Simulation summary

PBEsol run on Sn2S3Se (R-3m) finished: single-crystal elastic constant C33 = 86.12 GPa, single-crystal elastic constant C44 = 24.18 GPa, Poisson's ratio (Voigt–Reuss–Hill average) = 0.234, isotropic aggregate VP = 3.931 km s⁻¹, polycrystalline transverse sound velocity = 2.316 km s⁻¹, θD^el = 265.0 K